{"formula": "Ti3Ru4Sb2", "sg": "R3m", "xc": "r²SCAN", "total magnetic moment per atom [μ_B/atom]": 0.00}